Formula	Space group	System	Functional	DOS within ~0.4 eV of E_F [states/eV per atom]
GaAl2As3	C2/m	-	WC	0.426
Hf2TiC3	P-3m1	Nb substituting for Ti, 1 in 4	LDA	0.185